Compound & System & Theory & Remark & Bader charge of Mo (ground state) [e] & Bader charge of Mo (with the core hole, counting its charge) [e] \\
\hline
Mo(110), with half a layer of O in threefold hollows (2×1) & surface Mo atom (bonded to O and 10 Mo, and to N of the adsorbate; 0.9 Å below the adsorbate-free surface's top heavy atom) beside reacted Ta(NMe2)5 (split into C8H24N4Ta (on Mo and O) and C2H6N (on Mo)), coverage 0.89 per nm² & r2SCAN on r2SCAN+rVV10 geometries & other products may be lower & 0.57 & 0.14 \\